Calculated properties

Formula, System, Theory, Remark, Result
rock salt AlN with Ti on 8.33% of the cation sites and C on 8.33% of the anion sites, "stress-free, one quasi-random Al44Ti4C4N44 cell", r2SCAN+rVV10, -, volume per cation site 16.88 Å³
polar Pca2₁ HfO2 with cation-site fractions of 6.25% Mg and 6.25% W, "stress-free cell, one SQS of composition Hf28Mg2W2O64, uniform +P to -P reversal, polar ↔ spacer layers", r2SCAN+rVV10, -, volume per cation site (at the transition state) 34.70 Å³; calculated band gap (at the transition state) 3.21 eV
"Zn and Hf co-doped wurtzite AlN (16.7% and 16.7% of cation sites, respectively)", "film orientation (0001), biaxial strain 0%, one Al32Zn8Hf8N48 SQS, switching path: uniform, via layered hexagonal", r2SCAN+rVV10, -, volume per cation site (at the transition state) 20.62 Å³; c/a ratio (at the transition state) 1.435; calculated band gap (at the transition state) 1.31 eV
antipolar Pbca phase of Hf0.5Zr0.5O2 with Sr substituted on 3.12% of the cation sites and 1.56% of the O sites vacant for charge compensation, "film constrained in plane to the (111) net of the polar phase, biaxially strained by +2%, own lowest-energy orientation, alloy modeled by one Zr16Hf15SrO63 SQS", r2SCAN+rVV10, -, volume per cation site 34.50 Å³; mean in-plane stress (positive if tensile) 7.6 GPa
antipolar Pbca-ZrO2 with 9.38% of the host cations replaced by scandium and 9.38% by vanadium, "fully relaxed, single Zr26Sc3V3O64 SQS", r2SCAN+rVV10, -, volume per cation site 32.89 Å³
"La-doped m-HfO2 (P21/c), 6.25 cat% La, with 1.56% compensating O vacancies", "film constrained in plane to the (111) net of the polar phase, biaxially strained by +3%, own lowest-energy orientation, alloy modeled by one Hf30La2O63 SQS", r2SCAN+rVV10, -, volume per cation site 34.27 Å³; mean in-plane stress (positive if tensile) 0.8 GPa
polar orthorhombic (Pca21) ZrO2 with Al on 12.5% of the cation sites and compensating vacancies on 3.12% of the O sites, "clamped to the polar phase's (001) plane at 0% biaxial strain, in its own lowest orientation, one quasi-random Zr28Al4O62 cell", r2SCAN+rVV10, the best-oriented polar phase is strongly distorted, volume per cation site 33.19 Å³; mean in-plane stress (positive if tensile) -1.5 GPa
polar orthorhombic (Pca21) HfO2 with Y on 6.25% of the cation sites and Nb on 6.25% of the cation sites, "clamped to the polar phase's (001) plane at +2% biaxial strain, in its own lowest orientation, one quasi-random Hf28Y2Nb2O64 cell", r2SCAN+rVV10, -, volume per cation site 34.09 Å³; mean in-plane stress (positive if tensile) 6.3 GPa
"(Zn, Sn)-codoped AlN in the rocksalt structure (4.17% and 4.17% of cation sites, respectively)", "fully relaxed, single Al44Zn2Sn2N48 SQS", r2SCAN+rVV10, -, volume per cation site 16.93 Å³
antipolar orthorhombic (Pbca) Hf0.5Zr0.5O2 with Ba on 3.12% of the cation sites and compensating vacancies on 1.56% of the O sites, "clamped to the polar phase's (001) plane at -2% biaxial strain, in its own lowest orientation, one quasi-random Zr16Hf15BaO63 cell", r2SCAN+rVV10, -, volume per cation site 33.65 Å³; mean in-plane stress (positive if tensile) 0.1 GPa
O-deficient orthorhombic Pca2_1 Hf0.5Zr0.5O2 with uncompensated vacancies on 3.12% of the O sites, "uniform switching through the tetragonal structure, (001) film, ε_biax = -2%, one quasirandom Hf16Zr16O62 cell", r2SCAN+rVV10, -, volume per cation site (at the transition state) 32.58 Å³; calculated band gap (at the transition state) 1.37 eV
"Cd-substituted ZnO in the layered hexagonal phase, kept flat, with Cd at 25% cation-site occupancy", "Zn36Cd12O48 SQS supercell, one configuration, coherent with wurtzite (0001) at +1% biaxial strain", r2SCAN+rVV10, -, volume per cation site 23.38 Å³; c/a ratio 1.433; mean in-plane stress (positive if tensile) -12.6 GPa
"(Be, Si)-codoped GaN in the rocksalt structure (25% and 25% of cation sites, respectively)", "fully relaxed, single Ga24Be12Si12N48 SQS", r2SCAN+rVV10, -, volume per cation site 17.39 Å³
"Mg and Mo co-doped wurtzite AlN (6.25% and 2.08% of cation sites, respectively)", "zero external stress, single Al44Mg3MoN48 SQS cell, lowest-lying free (unconstrained) switching path found, 48-f.u. cell", r2SCAN+rVV10, -, volume per cation site (at the transition state) 21.52 Å³; c/a ratio (at the transition state) 1.605; calculated band gap (at the transition state) 1.52 eV
"(Be, Ti) co-doped layered hexagonal GaN with 4.17% Be and 4.17% Ti on the cation sites, layers held flat", "fully relaxed, single Ga44Be2Ti2N48 SQS", r2SCAN+rVV10, -, volume per cation site 22.02 Å³; c/a ratio 1.434
"zinc-doped Hf0.5Zr0.5O2 in the polar Pca2_1 phase, Zn on 3.12% of cation sites with compensating V_O on 1.56% of O sites", "film orientation (001), biaxial strain 0%, one Zr16Hf15ZnO63 SQS, switching path: uniform, polar ↔ spacer layer swap", r2SCAN+rVV10, -, volume per cation site (at the transition state) 33.58 Å³; calculated band gap (at the transition state) 4.28 eV
zinc blende ZnO with Ce on 4.17% of the cation sites and compensating vacancies on 4.17% of the cation sites, "stress-free, one quasi-random Zn44Ce2O48 cell", r2SCAN+rVV10, -, volume per cation site 23.41 Å³
polar orthorhombic (Pca21) Hf0.5Zr0.5O2 with La on 12.5% of the cation sites and compensating vacancies on 3.12% of the O sites, "clamped to the polar phase's (001) plane at -2% biaxial strain, in its own lowest orientation, one quasi-random Hf14Zr14La4O62 cell", r2SCAN+rVV10, -, volume per cation site 34.54 Å³; mean in-plane stress (positive if tensile) -3.0 GPa
"Ca-Ta co-doped Pbcn Hf0.5Zr0.5O2 (3.12 cat.% Ca, 6.25 cat.% Ta)", "fully relaxed, single Zr15Hf14Ta2CaO64 SQS", r2SCAN+rVV10, -, volume per cation site 36.73 Å³
antipolar Pbca phase of HfO2 with Sc substituted on 6.25% of the cation sites and 1.56% of the O sites vacant for charge compensation, "film constrained in plane to the (111) net of the polar phase, biaxially strained by +3%, own lowest-energy orientation, alloy modeled by one Hf30Sc2O63 SQS", r2SCAN+rVV10, -, volume per cation site 34.20 Å³; mean in-plane stress (positive if tensile) 11.5 GPa
"Sr/Ge co-doped zinc-blende GaN (25% Sr and 25% Ge, as fractions of cation sites)", "fully relaxed, single Ga24Sr12Ge12N48 SQS", r2SCAN+rVV10, -, volume per cation site 26.61 Å³
antipolar Pbca phase of HfO2 with Ba substituted on 6.25% of the cation sites and 3.12% of the O sites vacant for charge compensation, "film constrained in plane to the (111) net of the polar phase, biaxially strained by 0%, own lowest-energy orientation, alloy modeled by one Hf30Ba2O62 SQS", r2SCAN+rVV10, -, volume per cation site 33.67 Å³; mean in-plane stress (positive if tensile) 1.0 GPa
polar orthorhombic HfO2 (space group 29) with a cation-site Sn fraction of 6.25%, "-2% biaxially strained (001) film, disorder represented by a single Hf30Sn2O64 SQS, concerted polarization flip via Pbcm as the oxygens pass between cations from one side of their plane to the other", r2SCAN+rVV10, -, volume per cation site (at the transition state) 31.97 Å³; calculated band gap (at the transition state) 4.41 eV
"magnesium-doped HfO2 in the polar Pca2_1 phase, Mg on 6.25% of cation sites with compensating V_O on 3.12% of O sites", "film orientation (001), -2% biaxial strain, Hf30Mg2O62 simulation cell, one quasi-random structure", r2SCAN+rVV10, -, volume per cation site 32.16 Å³; mean polar displacement of the anions from their fluorite sites 0.254 Å; mean in-plane stress (positive if tensile) -9.7 GPa